Computed values

| compound | method | remark | harmonic free energy of adsorption at 10 Pa (200 °C) [eV] | harmonic free energy of adsorption at 10 Pa (300 °C) [eV] | harmonic free energy of adsorption at 10 Pa (400 °C) [eV] |
|---|---|---|---|---|---|
| SiI₃OCH(CH₃)₂* on Si/Ti-terminated Ti₅Si₃(0001) | rev-vdW-DF2 | this method missed its lab check on binding energies; the program warned about an electronic state; an adsorbate has partly split | -1.83 | -1.53 | -1.24 |
| Al(C2H5)2Cl adsorbed on Al/Cu-terminated η2-CuAl(001) (axes b < c < a) | r²SCAN+rVV10//rev-vdW-DF2 | the same calculation in rev-vdW-DF2 missed its lab check on binding energies | -0.63 | -0.36 | -0.08 |